Q: What does HISS give for the (001) surface of PtCuZn3 (C2/c) (4.3 Å film)?
A: The calculated E_gap is 0.00 eV.

Q: What does DFT-PBEsol give for a neutral magnesium vacancy (V_Mg) (site 3 of 3) in Ni3Mg5O8 (R-3m) (32-atom supercell, elemental reference states) (remark: doubtful: two programs disagree under PBEsol)?
A: The E_f is 4.20 eV.

Task: estimate the DFT (LDA) result for a (11-20) slab of Ag2AuSr (R3m) (thickness t = 4.7 Å).
Answer: DOS within ~0.2 eV of E_F 0.357 states/eV per atom

Q: What does SOGGA give for the (100) surface of Rb2PdH4 (I4/mmm) (15.0 Å film) (remark: doubtful: it includes the strain energy of another functional's geometry)?
A: The γ_surf is 0.22 J/m^2.

Q: What does r²SCAN+SOC give for La2Pd4Ge3Si (P-4m2)?
A: The DOS within ~0.4 eV of E_F is 0.492 states/eV per atom.

Q: What does DFT-HSE06 give for a substitutional gallium impurity at the aluminum site (Ga_Al) in ordered In0.75Al0.25P0.25As0.75 (Pmm2) (1 out of 4) (remark: doubtful: it includes the strain energy of another functional's geometry)?
A: The energy of substitution is 0.44 eV.

Q: What does optB86b-vdW give for RhCaSiN (P4/nmm)?
A: The DOS within ~0.4 eV of E_F is 0.183 states/eV per atom.

Q: What does DFT-PBEsol give for a neutral Zr vacancy (site 1 of 2) in YZr3N4 (Cmmm) (32-atom cell, from the pure elements) (remark: doubtful)?
A: The E_f is 4.71 eV.

Q: What does r²SCAN-L give for a substitutional chlorine impurity at the oxygen site (Cl_O) (3-fold site) in AuPt2CaO6 (C2/m) (1 out of 18) (remark: doubtful: the average over energy may be far from the value at the Fermi level itself, and can even change the other way)?
A: The DOS within ~0.4 eV of E_F is 0.242 states/eV per atom.

Q: What does DFT-PBEsol give for a neutral indium vacancy (V_In) (site 1 of 2) in SnIn2CaO6 (R3) (30-site supercell) (remark: doubtful: the cell, or its vacuum, may be too small for this result)?
A: The largest local spin magnetic moment μ_spin is 0.681 μ_B.

Task: estimate the GAM result for a (110) slab of AlKFr2Cl6 (Fm-3m) (thickness t = 11.2 Å) (remark: doubtful: it includes the strain energy of another functional's geometry).
Answer: γ_surf 0.23 J/m^2

Q: What does DFT-r2SCAN give for a neutral germanium vacancy (V_Ge) (site 2 of 3) in Ge5Si7 (P2) (Ge-rich limit, 48-atom supercell) (remark: doubtful)?
A: The E_f is 3.61 eV.

Q: What does EAM (force field) give for Cu10AuAg5 (Immm)?
A: The Hill shear modulus is 20.27 GPa, the Young's modulus E in the Hill approximation is 57.40 GPa, the maximum zone-centre phonon frequency ω_max of the modelled cell is 218.3 cm-1, the formation energy referenced to the Cmmm phases of Au3Cu5 and Ag3Cu5 is 1.287 meV/atom, the isotropic Poisson ratio (VRH) is 0.416 and the v_L (polycrystal) is 3.746 km s⁻¹.

Task: estimate the DFT-r2SCAN result for a (100) slab of MnNaRb2F6 (thickness ≈ 12 Å, Br substituted for the outermost F).
Answer: DOS within ~0.2 eV of E_F 0.071 states/eV per atom, near-E_F spin polarization 62.63 % and largest local spin magnetic moment μ_spin 4.137 μ_B

Task: estimate the DFT-PBEsol result for In4Pt3Pd (Im-3m).
Answer: DOS within ~0.4 eV of E_F 0.357 states/eV per atom, maximum zone-centre phonon frequency ω_max of the modelled cell 169.9 cm-1 and formation energy referenced to the Pm-3m phases of PdIn and PtIn -5.253 meV/atom

Task: estimate the MACE-MPA-0 (machine-learned potential) result for a substitutional iron impurity at the aluminum site (Fe_Al) (next to 6 Al, 3 Co, 4 Rh and 1 Ru) in Al5Co2Rh2Ru (Cm) (1 out of 15).
Answer: energy of substitution 1.70 eV

Task: estimate the SOGGA11 result for a substitutional cadmium impurity at the sodium site (Cd_Na) in disodium hexatitanate (C2/m) (1 out of 4).
Answer: total spin magnetic moment of the cell 1 μ_B and largest local spin magnetic moment μ_spin 0.185 μ_B

Task: estimate the DFT-r2SCAN result for a substitutional titanium impurity at the lanthanum site (Ti_La) in pyrochlore lanthanum stannate (1 out of 8).
Answer: unit cell dimension a 10.67 Å, ⟨d_NN⟩ (dopant site, 8-fold coordination) 2.510 Å and relative change in mean atomic volume -1.560 %

Q: What does DFT-PBEsol give for LaCu2AsP (Cmcm)?
A: The E_form is -0.74 eV per atom.

Task: estimate the MS0 result for a substitutional copper impurity at the chromium site (Cu_Cr) in In5CrMg (P4/mmm) (1 out of 4).
Answer: DOS within ~0.4 eV of E_F 0.395 states/eV per atom, near-E_F spin polarization -1.13 %, total spin magnetic moment of the cell 3.562 μ_B and largest local spin magnetic moment μ_spin 3.607 μ_B

Q: What does DFT-PBEsol give for PbFe3Ge2 (P6/mmm)?
A: The calculated E_gap is 0.00 eV.

Task: estimate the PET-OMat-S (machine-learned potential) result for ordered Ba0.125Ca0.375Sr0.5Cd (R3m).
Answer: E_form -0.22 eV per atom

Task: estimate the HSE03 result for a (001) slab of Sc2Ge (P4/nmm) (thickness t = 22.3 Å).
Answer: DOS within ~0.2 eV of E_F 0.374 states/eV per atom

Q: What does LAK give for In7NP6 (Imm2)?
A: The calculated widest band gap in the vicinity of the Fermi level is 0.497 eV and the calculated ε(lowest unoccupied) − ε(highest occupied) is 0.497 eV.

Q: What does DFT-PBEsol give for a substitutional zinc impurity at the arsenic site (Zn_As) (site 1 of 3) in Cu3AuBa2As4 (C222) (1 out of 12)?
A: The DOS within ~0.4 eV of E_F is 0.340 states/eV per atom.

Q: What does r²SCAN+rVV10 give for a substitutional arsenic impurity at the germanium site (As_Ge) (site 1 of 4) in Ge2Si3C2 (R3m) (1 out of 12)?
A: The energy of substitution is -0.17 eV.

Task: estimate the HISS result for a (100) slab of TlHgCl (thickness t ≈ 9 Å (ordered-cell indices)).
Answer: calculated E_g^dir 2.188 eV

Task: estimate the vdW-DF-C09 result for AuAg4Pd5Mg2 (Cm).
Answer: DOS within ~0.4 eV of E_F 0.340 states/eV per atom

Q: What does PET-OMAD-S+D3(BJ) (machine-learned potential) give for a (100) slab of Zn4BeSe3Te2 (Imm2) (thickness t = 8.1 Å)?
A: The γ_surf is 0.61 J/m^2.

Q: What does DFT (LDA) give for a nanosheet of ZnSnSe2 (P63mc) (number of layers: 2) (remark: doubtful)?
A: The valence band maximum below the vacuum level is 6.32 eV.

Task: estimate the DFT-HSE06 result for a substitutional silicon impurity at the boron site (Si_B) in Al2Ga3BAs6 (C2) (doped with 25% silicon).
Answer: calculated widest band gap in the vicinity of the Fermi level 1.634 eV and calculated ε(lowest unoccupied) − ε(highest occupied) 0.000 eV

Task: estimate the PBEsol+U+D4 result for NpNa3O4 (Fmmm).
Answer: largest local spin magnetic moment μ_spin 1.835 μ_B